DFT results

interstitial H near the interface of amorphous Al2O3 on amorphous In3GaZn2O8, 0.2 Å into the amorphous Al2O3 from interface 2, bonded to 1 O at charge +1, bonded to 1 Ga at charge -1 by HISS (remark: one site in one model; one charge is only metastable; the same calculation in HSE06 missed its lab check) -> Et − Ev (+1/-1), a-In3GaZn2O8 3.91 eV
bixbyite indium sesquioxide (No. 206), interstitial Mg atom by r2SCAN with HSE06 band edges (remark: a further charge may be stable; a lower state may be missing) -> highest thermodynamically stable charge state 2 e, lowest thermodynamically stable charge state 0.00 e
reaction MoH2(cyclo[CCHCHCHCH])(Cp)* → MoH2(Cp)* + cyclo[CCHCHCHCH]* on Si-terminated tetragonal MoSi2(112) by optB88-vdW//rev-vdW-DF2 (remark: this method puts whole depositions too far uphill) -> ΔrE for separately adsorbed species -0.17 eV
O-Hf2 dangling bond near the amorphous-HfO2/monolayer-WSe2 heterointerface, 1.2 Å into the amorphous HfO2 from interface 2, total charge 0, reaction: O-H → bare O + H on a nearby anion by r2SCAN+rVV10 + harmonic transition-state theory (remark: one path at one site in one model; only H's modes are counted; no tunnelling; not checked against measurements) -> forward H/D kinetic isotope effect at 125 °C 3.9, forward H/D kinetic isotope effect at 400 °C 2.5
O vacancy holding two H in amorphous In-Zn oxide (In:Zn = 5:1) by DD-PBE0 (remark: a learned potential made the glass; not checked against measurements; a larger cell would probably lower r2SCAN's barrier at some sites) -> SD across sites of the lowest single-hop Ea (2 M–H → M–H + OH, charge state 0) 0.22 eV
the fcc Cu(111) / W-terminated W5Si3-type W5Si3(110) junction, listed from the bottom up, matched at 12:2 surface cells, strained by up to 1.8%, close-packed rows parallel by DFT-r2SCAN (remark: this method missed its lab check; an idealized interface; a lower structure may exist) -> work of adhesion of W5Si3 on Cu 3.58 J/m^2
cleavage of hydrogen from surface-bound AlH2Cl, with AlHCl and H both staying adsorbed, on RuAl(100) terminated by aluminum by harmonic transition-state theory on optB88-vdW//rev-vdW-DF2 (remark: the same calculation in rev-vdW-DF2 missed its lab check on barriers) -> base-10 logarithm of the forward reaction rate constant in s⁻¹ at 200 °C 3.8, base-10 logarithm of the forward reaction rate constant in s⁻¹ at 300 °C 5.5, base-10 logarithm of the forward reaction rate constant in s⁻¹ at 400 °C 6.6, log10 of the reverse reaction rate per site in s⁻¹ at unit coverages and 300 °C 9.2, log10 of the reaction probability per incident gas molecule at 300 °C 0.0
antipolar Pbca-ZrO2 with 6.25% of the host cations replaced by scandium and 1.56% of the oxygen sites left vacant to compensate, epitaxially strained to the (001) plane of the polar phase at +2% biaxial strain, in its own lowest-energy orientation, single Zr30Sc2O63 SQS by DFT-r2SCAN (remark: not checked against measurements) -> relative energy with respect to the ferroelectric Pca2_1 film -13.2 meV per formula unit
Ta substitutional at the Mo site of freestanding single-layer 2H-MoS2 by DFT-HSE06 (remark: such values missed their lab check) -> (+/0) donor level above the valence band -0.17 eV, (+/0) donor level below the conduction band 2.40 eV, charge-state transition energy E(+1/0) on the absolute vacuum scale -6.55 eV, (0/−) acceptor level above the valence band 0.68 eV, (0/−) acceptor level below the conduction band 1.55 eV, charge-state transition energy E(0/-1) on the absolute vacuum scale -5.70 eV
acetylacetonate dissociation into CH3C(O)CC(CH3)O and H on the Al/Rh-terminated (110) surface of RhAl, acac: acetylacetonate by harmonic transition-state theory on optB88-vdW//rev-vdW-DF2 (remark: the same calculation in rev-vdW-DF2 missed its lab check on barriers) -> base-10 logarithm of the forward reaction rate constant in s⁻¹ at 200 °C 10.2, base-10 logarithm of the forward reaction rate constant in s⁻¹ at 300 °C 10.9, base-10 logarithm of the forward reaction rate constant in s⁻¹ at 400 °C 11.4, log10 of the reverse reaction rate per site in s⁻¹ at unit coverages and 300 °C 7.6
gas-phase reaction ScCl2(NiPr2) → ScCl2 + NiPr2 by a collision-limit estimate on r2SCAN-D4//PBE0-D3(BJ) (remark: not checked against measurements) -> log10 of an upper bound on the high-pressure rate constant in s⁻¹ at 200 °C -21.0, log10 of an upper bound on the high-pressure rate constant in s⁻¹ at 300 °C -13.9, log10 of an upper bound on the high-pressure rate constant in s⁻¹ at 400 °C -8.9
amorphous 5:1:6 indium-gallium-zinc oxide, O atom (bonded to 3 In at 2.09 to 2.10 Å), pristine, quenched model 3 by r2SCAN with semicore states (remark: such values missed their lab check; a learned potential made the glass) -> ¹⁷O C_Q 4.65 MHz
α-quartz silicon dioxide (No. 154), As-for-Si substitution neighboring a C-for-Si substitution, charge +1, atom: As with 4 O at 1.62 to 1.72 Å, part of the defect by DFT-r2SCAN -> ground-state q_Bader(As) 2.74 e
AlEt3 adsorbed on hydroxylated monoclinic HfO2(-111), with 2.3 terminal OH and 2.3 bridging OH per nm², coverage 0.76 × 10¹⁴ cm⁻², molecular state by rev-vdW-DF2//r2SCAN+rVV10 (remark: not checked against measurements; counts from the monomer, though the vapour can be largely dimers; a bond of the surface opens) -> adsorption energy E_ads (negative = exothermic) -1.83 eV
pair of neutral Ir atoms in vacuum, lowest-energy electronic solution found, classical scattering integral over the repulsive part of the pair potential, energy as ECM by scalar-relativistic CCSD(T) (remark: not checked against measurements; less sure, as one determinant describes the pair poorly) -> momentum-transfer cross section at 100 eV 5.26 Å², momentum-transfer cross section at 300 eV 3.65 Å²
Cu2O(100) with bridging OH at an areal density of 5.6/nm², standing in for copper's native oxide, reaction O-H* + Mo(NtBu)2(NMe2)2 → O-Mo(NtBu)2(NMe2)* + HNMe2 (Mo(NtBu)2(NMe2)2 = bis(tert-butylimido)bis(dimethylamido)molybdenum), 10 Pa gas pressure, 1.43 nm² cell by transition-state theory on HSE06-D3(BJ)//r2SCAN+rVV10 (remark: r2SCAN+rVV10 missed its lab check on sticking probabilities) -> Arrhenius activation energy Ea with the adsorbed state as initial state, T = 250 °C 0.32 eV, common logarithm of the forward reaction rate coefficient (per second, from the adsorbed state) at 250 °C 7.7, base-10 logarithm of the reverse rate coefficient in s⁻¹ at 250 °C 5.0, log10 of the reaction probability per surface collision at 250 °C -0.3
zinc(II) selenide (ZnSe) (No. 216), silver on a zinc site at a coherent twin boundary (CTB) on (111), rotation-type twin, total supercell charge -1 by DFT-r2SCAN (remark: not checked against measurements) -> dopant segregation energy at the site closest to the fault plane, taken from the side of the polar fault with the lower dopant energy, negative values meaning segregation is favored -0.009 eV
hydroxylated monoclinic ZrO2 (-111) surface with a bridging OH density of 4.5 nm⁻², reaction O-H* + MoCl5 → O-MoCl4* + HCl at a full inhibitor layer of (dimethylamino)trimethylsilane (bound by SiMe3(NMe2) + H* → SiC3H9* + C2H7N; 3.0 per nm²), 10 Pa gas pressure, 1.33 nm² cell by transition-state theory on HSE06-D3(BJ)//r2SCAN+rVV10 (remark: not checked against measurements; a surface atom is drawn up, over an unknown barrier; from a constrained structure, not a true saddle; other bonds change too; with estimated vibrations) -> log10 of the net turnover frequency in s⁻¹ at 250 °C, neglecting competing reactions -17.1, log10 of the net turnover frequency in s⁻¹ at 400 °C, neglecting competing reactions -13.4, log10 of the net turnover frequency in s⁻¹ at 550 °C, neglecting competing reactions -11.0
pristine W(110), surface W atom (bonded to H and 10 W, and to C and Si of the adsorbate; 0.1 Å above the adsorbate-free surface's top heavy atom; one of 2 alike) beside reacted SiHMe3 (split into C3H9Si (on W) and H (on W)), 0.88 nm⁻² coverage by PBEsol ΔSCF on r2SCAN+rVV10 geometries (remark: its lab check passed, but had no case like this; other products may be lower) -> W 4f7/2 XPS peak position on a Fermi-referenced binding-energy scale calibrated with one measured line 31.34 eV, ΔEB(W 4f7/2) relative to the substrate line -0.05 eV
wurtzite GaN (P63mc), Hg on Ga's site, net spin 2 μB at charge +1 and 1 μB at charge 0 by DFT-r2SCAN (remark: one charge would lose its carrier to a band; such values missed their lab check) -> 1D effective phonon energy ħΩ, charge +1, +1/0 CCD 19 meV, reorganisation energy λ for q = 0, starting at the q = +1 equilibrium geometry 0.22 eV, Huang–Rhys factor S for relaxation in charge state 0 from the geometry of charge state +1 4.7, 1D effective phonon energy ħΩ, charge 0, +1/0 CCD 24 meV
Ru(0001)-(2×2)-O (0.25 ML, hcp sites), H2 adsorbed, simulation cell cross-section 1.01 nm² by r2SCAN+rVV10 -> change in the cell's dipole moment on adsorption (positive if its positive end points outward) 0.09 e Å, ΔΦ -0.16 eV, zero-point correction to the adsorption energy, ΔE_ZPE 0.11 eV, entropy change on adsorption (harmonic approximation, 250 °C, 1 bar) -111 J/(mol K)
Si0.5Ge0.5(100)-(2×1), with one H on each dimer atom, etch step (*Ge)(*GeH)(*Si)Si(OH) + H2O(g) → (*GeH)(*Si)Si(OH)2 + *GeH (H2O breaking the Si-Ge back bond), at the Si that starts bonded to O at 1.66, Si at 2.36, Ge at 2.40 and Ge at 2.47 Å, whose 2.40 Å bond breaks, 1.22 nm² cell by r2SCAN+rVV10 (remark: one random arrangement of the alloy) -> Si-O distance at the transition state (a bond that the reaction forms) 1.82 Å, Ge-H distance at the transition state (a bond that the reaction forms) 2.01 Å, scissile O–H bond length in the transition structure 1.06 Å, scissile Si–Ge bond length in the transition structure 3.17 Å
amorphous 3:1:2 indium-gallium-zinc oxide, O atom (bonded to 3 In and 1 Zn; 2.97 Å from the defect) at an O vacancy holding one H (charge +1; as H on metal; the missing O was bonded to 3 In and 1 Zn; nearest metals Zn at 1.8 Å, In at 2.1 Å, In at 2.5 Å, In at 2.6 Å and Zn at 3.6 Å) by DFT-r2SCAN (remark: such values missed their lab check; a learned potential made the glass) -> ¹⁷O C_Q 1.69 MHz, ηQ 0.78
BaTiO3 (P4mm), tetragonal perovskite structure, in shear on (010) along [100], other stresses relaxed by DFT-r2SCAN (remark: in r2SCAN the structure is unstable, or nearly so, even before it's strained; past the peak, where the crystal may have given way) -> true shear stress at a shear strain of 23.2% 19.1 GPa